compound & symmetry & case & functional & result \\
\hline
cubic AlN (aluminum nitride) & Fd-3 & start: HSE06 & derived from G₀W₀@HSE06 & G0W0 correction to the HSE06 band gap 1.39 eV \\
orthorhombic indium vanadate & - & gap: HSE06, wavelength: 589, thickness: 500 & an independent-particle absorption spectrum (r2SCAN+rVV10, shifted to HSE06's gap) & computed blueshift of the optical absorption onset from the electronic band gap 0.27 eV; n(589 nm) 2.06; birefringence value (Δn) at λ = 589 nm 0.093 \\